{"formula": "ordered Sn₀.₅Si₀.₅CO₄", "sg": "Imm2", "xc": "PW91", "mean electron mass [m_e]": 0.39}
{"formula": "rock-salt BaS", "xc": "DFT (LDA)", "mean electron mass [m_e]": 0.41}
{"formula": "Hg2Mg5ZnS4Te4", "sg": "P1", "xc": "DFT-PBEsol", "mean electron mass [m_e]": 0.13}
{"formula": "Sr₅Ta₂Nb₂O₁₅", "sg": "P3̄m1", "xc": "DFT-r2SCAN", "mean electron mass [m_e]": 0.77}